First-principles data

Task: estimate the LAK on r²SCAN geometries result for an O atom (bonded to 2 Ga and 1 Zn; 3.96 Å from the defect) (the lower in coupling of 2 such) at interstitial H (charge -1; as a hydroxyl; nearest metals Ga at 2.5 Å, Zn at 2.5 Å, In at 3.0 Å, In at 3.0 Å and Ga at 3.0 Å) in non-crystalline In–Ga–Zn oxide with [In]:[Ga]:[Zn] = 1:3:6 (remark: such values missed their lab check; a learned potential made the glass; it may ionize in a larger cell; metals trap two of the electrons, and in HSE06 such forms are almost never as stable as charge +1).
Answer: quadrupole coupling C_Q of ¹⁷O 5.05 MHz

Q: What does LAK on r²SCAN geometries give for an O atom (bonded to 1 In and 2 Ga; 3.19 Å from the defect) at an O vacancy (charge 0; the missing O was bonded to 1 In and 2 Ga; nearest metals Ga at 1.5 Å, In at 1.9 Å, Ga at 2.4 Å, Ga at 3.3 Å and Ga at 3.7 Å) in non-crystalline In–Ga–Zn oxide with [In]:[Ga]:[Zn] = 2:3:1 (remark: such values missed their lab check; a learned potential made the glass)?
A: The quadrupole coupling C_Q of ¹⁷O is 3.80 MHz.

Task: estimate the LAK on r²SCAN geometries result for an O atom (bonded to 1 Ga and 3 Zn; 3.74 Å from the defect) at interstitial H (charge -1; as H on metal; nearest metals Zn at 1.6 Å, Zn at 1.8 Å, Ga at 3.2 Å, Ga at 3.4 Å and Zn at 3.5 Å) in gallium zinc oxide (amorphous, 1 Ga per 2 Zn) (remark: such values missed their lab check; a learned potential made the glass; usually not the lowest form at this charge; includes a lasting rearrangement of the glass).
Answer: quadrupole coupling C_Q of ¹⁷O -1.86 MHz

Task: estimate the r2SCAN result for an O atom (bonded to 2 Ga and 1 Zn; 3.04 Å from the defect) (the lower in coupling of 2 such) at an O vacancy with one H 2.9 Å away (charge -1; as H on metal; the missing O was bonded to 3 Ga; the metals nearest to the vacant site are Ga at 1.5 Å, Ga at 1.6 Å, Ga at 2.1 Å, Ga at 3.1 Å and Ga at 3.5 Å) in gallium zinc oxide (amorphous, 5 Ga per 1 Zn) (remark: such values missed their lab check; a learned potential made the glass; metals trap two of the electrons).
Answer: quadrupole coupling C_Q of ¹⁷O 5.54 MHz and field-gradient asymmetry η 0.57

Q: What does r2SCAN give for an O atom (neighbours Ga at 1.77 Å (which has 4 O), Ga at 1.82 Å (4 O); 3.6 Å from the defect) at an O vacancy with one H 2.1 Å away (charge -1; as H on metal; the missing O was bonded to 1 Ga and 2 Zn; the metals nearest to the vacant site are Zn at 1.4 Å, Ga at 1.6 Å, Zn at 2.8 Å, Zn at 3.4 Å and Zn at 3.6 Å) in amorphous InGaZnO4 (remark: such values missed their lab check; a learned potential made the glass; metals trap two of the electrons, and in HSE06 such forms are almost never as stable as charge +1; the sign means little, as η is near 1)?
A: The quadrupole coupling C_Q of ¹⁷O is -4.69 MHz and the field-gradient asymmetry η is 0.93.

Q: What does HSE06 on r²SCAN geometries give for an O atom (bonded to 1 In and 2 Ga; 2.77 Å from the defect) at an O vacancy holding one H (charge -1; as H on metal; the missing O was bonded to 2 In and 2 Ga; nearest metals Ga at 2.3 Å, In at 2.3 Å, Ga at 2.5 Å, In at 2.7 Å and Ga at 2.8 Å) in indium gallium oxide (amorphous, 1 In per 1 Ga) (remark: such values missed their lab check; a learned potential made the glass; it may ionize in a larger cell; metals trap two of the electrons, and in HSE06 such forms are almost never as stable as charge +1)?
A: The quadrupole coupling C_Q of ¹⁷O is 5.24 MHz.

Q: What does HSE06 on r²SCAN geometries give for an O atom (bonded to 1 In, 1 Ga and 2 Zn; 2.84 Å from the defect) at an O vacancy holding two H (charge 0; as two H on metals; the missing O was bonded to 1 In, 1 Ga and 1 Zn; nearest metals Zn at 2.1 Å, Ga at 2.2 Å, In at 2.6 Å, Ga at 2.8 Å and Zn at 3.1 Å) in non-crystalline In–Ga–Zn oxide with [In]:[Ga]:[Zn] = 1:4:1 (remark: such values missed their lab check; a learned potential made the glass)?
A: The quadrupole coupling C_Q of ¹⁷O is 2.03 MHz.

Q: What does LAK on r²SCAN geometries give for an O atom (neighbours In at 2.12 Å (which has 5 O), In at 2.19 Å (4 O), In at 2.33 Å (5 O), Zn at 2.37 Å (4 O); 2.43 Å from the defect) at an O vacancy (charge +2; the missing O was bonded to 3 In; nearest metals In at 2.3 Å, In at 2.5 Å, In at 2.8 Å, In at 3.2 Å and In at 3.2 Å) in indium zinc oxide (amorphous, 5 In per 1 Zn) (remark: such values missed their lab check; a learned potential made the glass)?
A: The quadrupole coupling C_Q of ¹⁷O is 2.69 MHz and the field-gradient asymmetry η is 0.66.

Task: estimate the r²SCAN with semicore states result for an O atom (bonded to 4 In at 2.11 to 2.33 Å) in a-In2O3 (defect-free quenched configuration #6) (remark: such values missed their lab check; a learned potential made the glass).
Answer: quadrupole coupling C_Q of ¹⁷O 1.73 MHz

Task: estimate the r2SCAN result for an O atom (neighbours Ga at 1.94 Å (which has 3 O), Ga at 1.94 Å (5 O), In at 2.12 Å (6 O); 3.54 Å from the defect) at an O vacancy (charge 0; the missing O was bonded to 3 Ga; nearest metals Ga at 1.9 Å, Ga at 2.2 Å, Ga at 2.4 Å, Ga at 2.6 Å and Ga at 3.9 Å) in amorphous In-Ga oxide (In:Ga = 1:5) (remark: such values missed their lab check; a learned potential made the glass).
Answer: quadrupole coupling C_Q of ¹⁷O 3.26 MHz and field-gradient asymmetry η 0.61

Q: What does HSE06 on r²SCAN geometries give for an O atom (bonded to 2 Ga and 1 Zn; 3.78 Å from the defect) at interstitial H (charge +1; as a hydroxyl; nearest metals Zn at 2.3 Å, Zn at 2.4 Å, Zn at 2.4 Å, Zn at 2.6 Å and Ga at 3.6 Å) in gallium zinc oxide (amorphous, 1 Ga per 1 Zn) (remark: such values missed their lab check; a learned potential made the glass)?
A: The quadrupole coupling C_Q of ¹⁷O is -5.79 MHz.

Q: What does HSE06 on r²SCAN geometries give for an O atom (bonded to 1 In and 2 Zn; 3.64 Å from the defect) at an O vacancy holding one H (charge +1; as H on metal; the missing O was bonded to 1 In and 2 Zn; nearest metals Zn at 1.7 Å, Zn at 1.9 Å, In at 2.2 Å, Zn at 3.3 Å and Zn at 3.5 Å) in indium zinc oxide (amorphous, 1 In per 1 Zn) (remark: such values missed their lab check; a learned potential made the glass)?
A: The quadrupole coupling C_Q of ¹⁷O is 4.93 MHz.

Q: What does HSE06 on r²SCAN geometries give for an O atom (bonded to 4 In; 3.26 Å from the defect) at an O vacancy with one H 2.4 Å away (charge -1; as H on metal; the missing O was bonded to 1 In, 1 Ga and 2 Zn; the metals nearest to the vacant site are In at 1.7 Å, In at 1.9 Å, Ga at 2.5 Å, In at 2.5 Å and In at 3.4 Å) in non-crystalline In–Ga–Zn oxide with [In]:[Ga]:[Zn] = 3:2:1 (remark: such values missed their lab check; a learned potential made the glass; it may ionize in a larger cell; metals trap two of the electrons, and in HSE06 such forms are almost never as stable as charge +1)?
A: The quadrupole coupling C_Q of ¹⁷O is -1.97 MHz.

Task: estimate the LAK on r²SCAN geometries result for an O atom (bonded to 1 In, 1 Ga and 2 Zn; to 1 In, 1 Ga and 1 Zn without the defect; 3.07 Å from the defect) at interstitial H (charge -1; as a hydroxyl; nearest metals Zn at 2.4 Å, In at 2.6 Å, In at 2.7 Å, In at 3.0 Å and In at 3.3 Å) in amorphous In-Ga-Zn oxide (In:Ga:Zn = 4:1:1) (remark: such values missed their lab check; a learned potential made the glass; metals trap two of the electrons, and in HSE06 such forms are almost never as stable as charge +1; includes a lasting rearrangement of the glass).
Answer: quadrupole coupling C_Q of ¹⁷O -2.69 MHz

Task: estimate the LAK on r²SCAN geometries result for an O atom (bonded to 2 In and 2 Zn; 3.10 Å from the defect) at an O vacancy holding one H (charge -1; as H on metal; the missing O was bonded to 3 In; nearest metals In at 1.8 Å, In at 2.0 Å, In at 3.0 Å, In at 3.5 Å and Zn at 3.5 Å) in indium zinc oxide (amorphous, 2 In per 1 Zn) (remark: such values missed their lab check; a learned potential made the glass; it may ionize in a larger cell; metals trap two of the electrons, and in HSE06 such forms are almost never as stable as charge +1; includes a lasting rearrangement of the glass).
Answer: quadrupole coupling C_Q of ¹⁷O -2.19 MHz

Task: estimate the r2SCAN result for an O atom (bonded to 2 In and 2 Ga; 3.08 Å from the defect) at interstitial H (charge +1; as a hydroxyl; nearest metals Ga at 2.4 Å, In at 2.6 Å, In at 2.7 Å, In at 2.9 Å and Ga at 3.1 Å) in amorphous In-Ga oxide (In:Ga = 1:2) (remark: such values missed their lab check; a learned potential made the glass).
Answer: quadrupole coupling C_Q of ¹⁷O -3.45 MHz and field-gradient asymmetry η 0.45

Q: What does HSE06 on r²SCAN geometries give for an O atom (bonded to 1 In and 3 Zn; 3.78 Å from the defect) at an O vacancy holding one H (charge -1; as H on metal; the missing O was bonded to 1 In and 3 Zn; nearest metals Zn at 1.7 Å, In at 1.8 Å, Zn at 2.2 Å, Zn at 2.5 Å and Zn at 3.5 Å) in non-crystalline In–Ga–Zn oxide with [In]:[Ga]:[Zn] = 1:1:2 (remark: such values missed their lab check; a learned potential made the glass; it may ionize in a larger cell; metals trap two of the electrons, and in HSE06 such forms are almost never as stable as charge +1)?
A: The quadrupole coupling C_Q of ¹⁷O is 3.02 MHz.

Task: estimate the r²SCAN with semicore states result for an O atom (bonded to 2 In and 2 Ga at 1.92 to 2.17 Å) in indium gallium oxide (amorphous, 2 In per 1 Ga) (defect-free quenched configuration #4) (remark: such values missed their lab check; a learned potential made the glass).
Answer: quadrupole coupling C_Q of ¹⁷O -2.44 MHz

Task: estimate the r2SCAN result for an O atom (bonded to 3 Zn; 3.50 Å from the defect) at an O vacancy with one H 2.9 Å away (charge -1; as H on metal; the missing O was bonded to 4 Zn; the metals nearest to the vacant site are Zn at 1.1 Å, Zn at 1.6 Å, Zn at 2.2 Å, Zn at 3.2 Å and Zn at 3.3 Å) in non-crystalline In–Ga–Zn oxide with [In]:[Ga]:[Zn] = 1:1:4 (remark: such values missed their lab check; a learned potential made the glass; metals trap two of the electrons, and in HSE06 such forms are almost never as stable as charge +1; includes a lasting rearrangement of the glass).
Answer: quadrupole coupling C_Q of ¹⁷O 4.22 MHz and field-gradient asymmetry η 0.38

Q: What does HSE06 on r²SCAN geometries give for an O atom (bonded to 2 In and 1 Zn; to 3 In and 1 Zn without the defect; 2.10 Å from the defect) at interstitial H (charge -1; as a hydroxyl; nearest metals Zn at 2.6 Å, In at 2.7 Å, In at 3.0 Å, In at 3.1 Å and In at 3.1 Å) in non-crystalline In–Ga–Zn oxide with [In]:[Ga]:[Zn] = 2:1:1 (remark: such values missed their lab check; a learned potential made the glass; metals trap two of the electrons, and in HSE06 such forms are almost never as stable as charge +1; includes a lasting rearrangement of the glass)?
A: The quadrupole coupling C_Q of ¹⁷O is 3.12 MHz.

Q: What does HSE06 on r²SCAN geometries give for an O atom (bonded to 1 Ga and 2 Zn; 2.86 Å from the defect) at an O vacancy (charge 0; the missing O was bonded to 1 Ga and 2 Zn; nearest metals Ga at 1.5 Å, Zn at 1.5 Å, Zn at 2.2 Å, Zn at 3.2 Å and Zn at 3.6 Å) in gallium zinc oxide (amorphous, 1 Ga per 5 Zn) (remark: such values missed their lab check; a learned potential made the glass)?
A: The quadrupole coupling C_Q of ¹⁷O is 4.64 MHz.

Task: estimate the r²SCAN with semicore states result for an O atom (bonded to 2 In and 2 Zn at 2.00 to 2.40 Å) in non-crystalline In–Ga–Zn oxide with [In]:[Ga]:[Zn] = 5:1:6 (defect-free quenched configuration #6) (remark: such values missed their lab check; a learned potential made the glass).
Answer: quadrupole coupling C_Q of ¹⁷O -1.22 MHz

Q: What does LAK on r²SCAN geometries give for an O atom (bonded to 1 In and 2 Ga; 3.62 Å from the defect) at an O vacancy holding one H (charge +1; as H on metal; the missing O was bonded to 1 In and 2 Ga; nearest metals Ga at 1.8 Å, Ga at 2.2 Å, In at 3.3 Å, In at 3.4 Å and Ga at 3.5 Å) in non-crystalline In–Ga–Zn oxide with [In]:[Ga]:[Zn] = 1:2:1 (remark: such values missed their lab check; a learned potential made the glass)?
A: The quadrupole coupling C_Q of ¹⁷O is 4.35 MHz.

Q: What does HSE06 on r²SCAN geometries give for an O atom (bonded to 3 In and 1 Zn; 3.26 Å from the defect) at an O vacancy holding one H (charge +1; as H on metal; the missing O was bonded to 2 In and 1 Ga; nearest metals In at 2.1 Å, In at 2.3 Å, Ga at 2.7 Å, Zn at 3.0 Å and Ga at 3.2 Å) in non-crystalline In–Ga–Zn oxide with [In]:[Ga]:[Zn] = 2:1:3 (remark: such values missed their lab check; a learned potential made the glass; includes a lasting rearrangement of the glass)?
A: The quadrupole coupling C_Q of ¹⁷O is -3.39 MHz.